Within r2SCAN+rVV10, a freestanding ZrO2 membrane with (112) faces and 8 cation layers, derived from the tetragonal P42/nmc polymorph (indexed in a 3.6 × 3.6 × 5.2 Å basis, double-sided HCl adsorption, 1 per side per 37 Å² cell) (remark: not checked against measurements; the bare film is only metastable; it may have no barrier to the lower form; only metastable) is found to have an average adsorption energy E_ads per HCl molecule, referenced to the clean slab (negative if favourable) of -2.589 eV.
Within HSE06 on r2SCAN+rVV10 geometries, a freestanding Hf0.5Zr0.5O2 membrane with (001) faces and 6 cation layers, derived from the tetragonal P42/nmc polymorph (indexed using lattice parameters 3.6, 3.6 and 5.2 Å, alternating planes of hafnium and zirconium, uptake of 4 H2O per 26 Å² cell on each face) (remark: the same calculation in r2SCAN+rVV10 missed its lab check; the bare film is only metastable; it may have no barrier to the lower form; only metastable) is found to have an average adsorption energy E_ads per H2O molecule, referenced to the clean slab (negative if favourable) of -0.709 eV.
a freestanding HfO2 membrane with (112) faces and 8 cation layers, derived from the tetragonal P42/nmc polymorph (indexed in a 3.6 × 3.6 × 5.2 Å basis, double-sided HF adsorption, 1 per side per 36 Å² cell) was studied in r2SCAN+rVV10 (remark: not checked against measurements; the bare film is only metastable; it may have no barrier to the lower form; only metastable), where its average adsorption energy E_ads per HF molecule, referenced to the clean slab (negative if favourable) equals -3.202 eV.